DFT results

| Compound | Space group | Case | Theory | Remark | Result |
|---|---|---|---|---|---|
| α-quartz SiO2 | P3221 | S on O's site next to interstitial F, in its lowest form at each charge | HSE06 | not checked against measurements | change in formation energy at a hydrostatic volume change of -1.5% (charge +1, Fermi level at the valence band top) 73 meV; change in formation energy at a hydrostatic volume change of +1.5% (charge +1, Fermi level at the valence band top) -60 meV; change in formation energy at -2% biaxial strain in the (001) plane (charge +1, Fermi level at the valence band top) 177 meV; change in formation energy at +2% biaxial strain in the (001) plane (charge +1, Fermi level at the valence band top) -97 meV; change in formation energy at -1% strain under uniaxial stress along [100] in the most favourable orientation (charge +1, Fermi level at the valence band top) 20 meV; change in formation energy at +1% strain under uniaxial stress along [100] in the most favourable orientation (charge +1, Fermi level at the valence band top) -37 meV |
| α-quartz GeO<sub>2</sub> | - | Hf-on-Ge substitution complexed with H in an interstitial position, lowest-energy configuration for each charge state | HSE06 | not checked against measurements | change in formation energy at a hydrostatic volume change of -1.5% (charge +1, Fermi level at the valence band top) 47 meV; change in formation energy at a hydrostatic volume change of +1.5% (charge +1, Fermi level at the valence band top) -46 meV; change in formation energy at -2% biaxial strain in the (001) plane (charge +1, Fermi level at the valence band top) 105 meV; change in formation energy at +2% biaxial strain in the (001) plane (charge +1, Fermi level at the valence band top) -85 meV; change in formation energy at -1% strain under uniaxial stress along [100] in the most favourable orientation (charge +1, Fermi level at the valence band top) -10 meV; change in formation energy at +1% strain under uniaxial stress along [100] in the most favourable orientation (charge +1, Fermi level at the valence band top) -42 meV |
| wurtzite AlN | - | Be-on-Al substitution complexed with a vacancy on the N sublattice, lowest-energy configuration for each charge state | HSE06 | not checked against measurements | change in formation energy at a hydrostatic volume change of -1.5% (charge +1, Fermi level at the valence band top) -27 meV; change in formation energy at a hydrostatic volume change of +1.5% (charge +1, Fermi level at the valence band top) 16 meV; change in formation energy at -2% biaxial strain in the (001) plane (charge +1, Fermi level at the valence band top) -211 meV; change in formation energy at +2% biaxial strain in the (001) plane (charge +1, Fermi level at the valence band top) 113 meV; change in formation energy at -1% strain under uniaxial stress along [100] in the most favourable orientation (charge +1, Fermi level at the valence band top) -74 meV; change in formation energy at +1% strain under uniaxial stress along [100] in the most favourable orientation (charge +1, Fermi level at the valence band top) 9 meV |
| β-Ga<sub>2</sub>O<sub>3</sub> | - | Cl-on-O substitution complexed with a Zn-on-Ga substitution, lowest-energy configuration for each charge state | HSE06 | not checked against measurements | change in formation energy at a hydrostatic volume change of -1.5% (charge +2, Fermi level at the valence band top) 212 meV; change in formation energy at a hydrostatic volume change of +1.5% (charge +2, Fermi level at the valence band top) -216 meV; change in formation energy at -2% biaxial strain in the (001) plane (charge +2, Fermi level at the valence band top) 241 meV; change in formation energy at +2% biaxial strain in the (001) plane (charge +2, Fermi level at the valence band top) -88 meV; change in formation energy at -1% strain under uniaxial stress along [100] (charge +2, Fermi level at the valence band top) -35 meV; change in formation energy at +1% strain under uniaxial stress along [100] (charge +2, Fermi level at the valence band top) 38 meV |
| sapphire (Al<sub>2</sub>O<sub>3</sub>) | - | N-on-O substitution complexed with an Y-on-Al substitution, lowest-energy configuration for each charge state | HSE06 | not checked against measurements | change in formation energy at a hydrostatic volume change of -1.5% (charge +1, Fermi level at the valence band top) 377 meV; change in formation energy at a hydrostatic volume change of +1.5% (charge +1, Fermi level at the valence band top) -374 meV; change in formation energy at -2% biaxial strain in the (001) plane (charge +1, Fermi level at the valence band top) 863 meV; change in formation energy at +2% biaxial strain in the (001) plane (charge +1, Fermi level at the valence band top) -650 meV; change in formation energy at -1% strain under uniaxial stress along [100] in the most favourable orientation (charge +1, Fermi level at the valence band top) 110 meV; change in formation energy at +1% strain under uniaxial stress along [100] in the most favourable orientation (charge +1, Fermi level at the valence band top) -182 meV |
| HfZrO4 | Pc | La on Zr's site next to N on O's site, an ordered alloy, in its lowest form at each charge | HSE06 | not checked against measurements | change in formation energy at a hydrostatic volume change of -1.5% (charge +2, Fermi level at the valence band top) 365 meV; change in formation energy at a hydrostatic volume change of +1.5% (charge +2, Fermi level at the valence band top) -364 meV; change in formation energy at -2% biaxial strain in the (001) plane (charge +2, Fermi level at the valence band top) 774 meV; change in formation energy at +2% biaxial strain in the (001) plane (charge +2, Fermi level at the valence band top) -773 meV; change in formation energy at -1% strain under uniaxial stress along [100] (charge +2, Fermi level at the valence band top) 83 meV; change in formation energy at +1% strain under uniaxial stress along [100] (charge +2, Fermi level at the valence band top) -81 meV |
| α-GaN | - | Fe-on-Ga substitution complexed with a N self-interstitial, lowest-energy configuration for each charge state | HSE06 | not checked against measurements | change in formation energy at a hydrostatic volume change of -1.5% (charge -1, Fermi level at the valence band top) 194 meV; change in formation energy at a hydrostatic volume change of +1.5% (charge -1, Fermi level at the valence band top) -191 meV; change in formation energy at -2% biaxial strain in the (001) plane (charge -1, Fermi level at the valence band top) 390 meV; change in formation energy at +2% biaxial strain in the (001) plane (charge -1, Fermi level at the valence band top) -523 meV; change in formation energy at -1% strain under uniaxial stress along [100] in the most favourable orientation (charge -1, Fermi level at the valence band top) 11 meV; change in formation energy at +1% strain under uniaxial stress along [100] in the most favourable orientation (charge -1, Fermi level at the valence band top) -137 meV |
| cubic Sc<sub>2</sub>O<sub>3</sub> | - | F-on-O substitution complexed with a Zr-on-Sc substitution, lowest-energy configuration for each charge state | HSE06 | the supercell may bias an open shell's anisotropy; not checked against measurements | change in formation energy at a hydrostatic volume change of -1.5% (charge -1, Fermi level at the valence band top) 168 meV; change in formation energy at a hydrostatic volume change of +1.5% (charge -1, Fermi level at the valence band top) -168 meV; change in formation energy at -2% biaxial strain in the (001) plane in the most favourable orientation (charge -1, Fermi level at the valence band top) 184 meV; change in formation energy at +2% biaxial strain in the (001) plane in the most favourable orientation (charge -1, Fermi level at the valence band top) -353 meV; change in formation energy at -1% strain under uniaxial stress along [110] in the most favourable orientation (charge -1, Fermi level at the valence band top) 19 meV; change in formation energy at +1% strain under uniaxial stress along [110] in the most favourable orientation (charge -1, Fermi level at the valence band top) -86 meV |
| beta-Si<sub>3</sub>N<sub>4</sub> | - | Hf-on-Si substitution complexed with a Si-on-N antisite defect, lowest-energy configuration for each charge state | HSE06 | the supercell may bias an open shell's anisotropy; not checked against measurements | change in formation energy at a hydrostatic volume change of -1.5% (charge 0) 338 meV; change in formation energy at a hydrostatic volume change of +1.5% (charge 0) -340 meV; change in formation energy at -2% biaxial strain in the (001) plane (charge 0) 714 meV; change in formation energy at +2% biaxial strain in the (001) plane (charge 0) -763 meV; change in formation energy at -1% strain under uniaxial stress along [100] in the most favourable orientation (charge 0) -9 meV; change in formation energy at +1% strain under uniaxial stress along [100] in the most favourable orientation (charge 0) -175 meV |
| 4H-SiC | P63mc | Si on C's site next to a vacancy of C, in its lowest form at each charge | HSE06 | not checked against measurements | change in formation energy at a hydrostatic volume change of -1.5% (charge 0) 266 meV; change in formation energy at a hydrostatic volume change of +1.5% (charge 0) -270 meV; change in formation energy at -2% biaxial strain in the (001) plane (charge 0) 658 meV; change in formation energy at +2% biaxial strain in the (001) plane (charge 0) -765 meV; change in formation energy at -1% strain under uniaxial stress along [100] in the most favourable orientation (charge 0) -12 meV; change in formation energy at +1% strain under uniaxial stress along [100] in the most favourable orientation (charge 0) -219 meV |
| cubic BAs | - | As-on-B antisite defect complexed with a Be-on-B substitution, lowest-energy configuration for each charge state | HSE06 | not checked against measurements | change in formation energy at a hydrostatic volume change of -1.5% (charge -1, Fermi level at the valence band top) 313 meV; change in formation energy at a hydrostatic volume change of +1.5% (charge -1, Fermi level at the valence band top) -309 meV; change in formation energy at -2% biaxial strain in the (001) plane in the most favourable orientation (charge -1, Fermi level at the valence band top) 435 meV; change in formation energy at +2% biaxial strain in the (001) plane in the most favourable orientation (charge -1, Fermi level at the valence band top) -910 meV; change in formation energy at -1% strain under uniaxial stress along [110] in the most favourable orientation (charge -1, Fermi level at the valence band top) 36 meV; change in formation energy at +1% strain under uniaxial stress along [110] in the most favourable orientation (charge -1, Fermi level at the valence band top) -270 meV |
| monoclinic ZrO<sub>2</sub> | - | Sr-on-Zr substitution complexed with H in an interstitial position, lowest-energy configuration for each charge state | HSE06 | the pair may not be bound; not checked against measurements | change in formation energy at a hydrostatic volume change of -1.5% (charge -3, Fermi level at the valence band top) 315 meV; change in formation energy at a hydrostatic volume change of +1.5% (charge -3, Fermi level at the valence band top) -270 meV; change in formation energy at +2% biaxial strain in the (001) plane (charge -3, Fermi level at the valence band top) -626 meV; change in formation energy at -1% strain under uniaxial stress along [100] (charge -3, Fermi level at the valence band top) 168 meV; change in formation energy at +1% strain under uniaxial stress along [100] (charge -3, Fermi level at the valence band top) -172 meV |
| fluorite-type CoSi<sub>2</sub> | - | Y-on-Co substitution | PBEsol | not checked against measurements | change in formation energy at a hydrostatic volume change of -1.5% 385 meV; change in formation energy at a hydrostatic volume change of +1.5% -383 meV; change in formation energy at -2% biaxial strain in the (001) plane in the most favourable orientation 282 meV; change in formation energy at -1% strain under uniaxial stress along [100] in the most favourable orientation 18 meV; change in formation energy at +1% strain under uniaxial stress along [100] in the most favourable orientation -94 meV |
| baddeleyite-type HfO<sub>2</sub> | - | Lu-on-Hf substitution complexed with a W-on-Hf substitution, lowest-energy configuration for each charge state | HSE06 | the supercell may bias an open shell's anisotropy; not checked against measurements | change in formation energy at a hydrostatic volume change of -1.5% (charge 0) 6 meV; change in formation energy at a hydrostatic volume change of +1.5% (charge 0) -5 meV; change in formation energy at -2% biaxial strain in the (001) plane (charge 0) -24 meV; change in formation energy at +2% biaxial strain in the (001) plane (charge 0) -12 meV; change in formation energy at -1% strain under uniaxial stress along [100] (charge 0) 2 meV; change in formation energy at +1% strain under uniaxial stress along [100] (charge 0) -3 meV |
| cubic diamond (C) | - | substitutional Be impurity complexed with H in an interstitial position, lowest-energy configuration for each charge state | HSE06 | - | change in formation energy at a hydrostatic volume change of -1.5% (charge -1, Fermi level at the valence band top) 255 meV; change in formation energy at a hydrostatic volume change of +1.5% (charge -1, Fermi level at the valence band top) -255 meV; change in formation energy at -2% biaxial strain in the (001) plane in the most favourable orientation (charge -1, Fermi level at the valence band top) 357 meV; change in formation energy at +2% biaxial strain in the (001) plane in the most favourable orientation (charge -1, Fermi level at the valence band top) -905 meV; change in formation energy at -1% strain under uniaxial stress along [110] in the most favourable orientation (charge -1, Fermi level at the valence band top) 40 meV; change in formation energy at +1% strain under uniaxial stress along [110] in the most favourable orientation (charge -1, Fermi level at the valence band top) -238 meV |
| MgO | Fm-3m | Li on Mg's site next to Na on Mg's site, in its lowest form at each charge | HSE06 | the pair may not be bound; not checked against measurements | change in formation energy at a hydrostatic volume change of -1.5% (charge -2, Fermi level at the valence band top) 116 meV; change in formation energy at a hydrostatic volume change of +1.5% (charge -2, Fermi level at the valence band top) -119 meV; change in formation energy at -2% biaxial strain in the (001) plane in the most favourable orientation (charge -2, Fermi level at the valence band top) 80 meV; change in formation energy at +2% biaxial strain in the (001) plane in the most favourable orientation (charge -2, Fermi level at the valence band top) -302 meV; change in formation energy at -1% strain under uniaxial stress along [110] in the most favourable orientation (charge -2, Fermi level at the valence band top) -18 meV; change in formation energy at +1% strain under uniaxial stress along [110] in the most favourable orientation (charge -2, Fermi level at the valence band top) -151 meV |
| CuAu-I ordered In<sub>0.5</sub>Ga<sub>0.5</sub>As | P-4m2, no. 115 | Sc-on-Ga substitution, ordered alloy, ground-state structure in each charge state | HSE06 | not checked against measurements | change in formation energy at a hydrostatic volume change of -1.5% (charge 0) 69 meV; change in formation energy at a hydrostatic volume change of +1.5% (charge 0) -67 meV; change in formation energy at -2% biaxial strain in the (001) plane (charge 0) 140 meV; change in formation energy at +2% biaxial strain in the (001) plane (charge 0) -150 meV; change in formation energy at -1% strain under uniaxial stress along [100] of the tetragonal cell (charge 0) 34 meV; change in formation energy at +1% strain under uniaxial stress along [100] of the tetragonal cell (charge 0) -37 meV |
| rhombohedral LaAlO3 | R-3c | Ca on La's site, in its lowest form at each charge | HSE06 | rough, as the host's stress is far from linear; the supercell may bias an open shell's anisotropy; not checked against measurements | change in formation energy at a hydrostatic volume change of -1.5% (charge 0) -35 meV; change in formation energy at a hydrostatic volume change of +1.5% (charge 0) 30 meV; change in formation energy at +2% biaxial strain in the (001) plane (charge 0) -6 meV; change in formation energy at -1% strain under uniaxial stress along [100] in the most favourable orientation (charge 0) -8 meV; change in formation energy at +1% strain under uniaxial stress along [100] in the most favourable orientation (charge 0) -13 meV |
| cubic GaAs | - | Si-on-As substitution complexed with a vacancy on the As sublattice, lowest-energy configuration for each charge state | HSE06 | - | change in formation energy at a hydrostatic volume change of -1.5% (charge 0) -70 meV; change in formation energy at a hydrostatic volume change of +1.5% (charge 0) 52 meV; change in formation energy at -2% biaxial strain in the (001) plane in the most favourable orientation (charge 0) -242 meV; change in formation energy at +2% biaxial strain in the (001) plane in the most favourable orientation (charge 0) -12 meV; change in formation energy at -1% strain under uniaxial stress along [110] in the most favourable orientation (charge 0) -108 meV; change in formation energy at +1% strain under uniaxial stress along [110] in the most favourable orientation (charge 0) -16 meV |
| c-In<sub>2</sub>O<sub>3</sub> | - | Zr-on-In substitution complexed with a vacancy on the In sublattice, lowest-energy configuration for each charge state | HSE06 | not checked against measurements | change in formation energy at a hydrostatic volume change of -1.5% (charge -2, Fermi level at the valence band top) 85 meV; change in formation energy at a hydrostatic volume change of +1.5% (charge -2, Fermi level at the valence band top) -98 meV; change in formation energy at -2% biaxial strain in the (001) plane in the most favourable orientation (charge -2, Fermi level at the valence band top) -31 meV; change in formation energy at +2% biaxial strain in the (001) plane in the most favourable orientation (charge -2, Fermi level at the valence band top) -286 meV; change in formation energy at -1% strain under uniaxial stress along [110] in the most favourable orientation (charge -2, Fermi level at the valence band top) -23 meV; change in formation energy at +1% strain under uniaxial stress along [110] in the most favourable orientation (charge -2, Fermi level at the valence band top) -60 meV |